rev-vdW-DF2 run on a bilayer of α-In2Se3 (fourfold side down) on α-In2Se3 (fourfold side up) midway between AcBbA BcCaB and AcBbA CaAbC stacking, under a vertical pressure of 2 GPa, sites lettered from the bottom, anions in capitals (remark: not checked against measurements; a layer's own planes slip at some shifts, so it may keep its form only by symmetry; sensitive to the choice of valence shells) finished: energy (enthalpy) relative to AcBbA BcCaB stacking = 44.25 meV per unit cell, perpendicular distance between facing atomic planes of neighbouring layers = 2.861 angstrom